HSE06 + one-dimensional multiphonon theory predicts that an Al-for-Si substitution paired with a Si-on-N antisite defect in β-silicon nitride (3-coordinate N site, mean N–Si bond length 1.73 Å, spin-only moments 0 μB (charge 0) and 1 μB (charge -1), charge -1 in a higher-lying local minimum) (remark: one charge is never the lowest (negative U); the pair isn't bound at some charges; near or past the s-wave limit, so it only shows fast capture; such values missed their lab check badly, and real capture can be far faster) has a direct MPE electron capture cross section at 300 K (initial charge 0) of 6.2e-14 cm², a direct MPE electron capture cross section at 150 K (initial charge 0) of 8.7e-14 cm², a direct MPE electron capture cross section at 450 K (initial charge 0) of 5e-14 cm², a direct multiphonon rate coefficient for electron capture at T = 300 K into the defect with initial charge q = 0 of 8.5e-07 cm³/s and an E_a of the electron capture cross section around 300 K, defect initially in charge state 0 of -0.01 eV.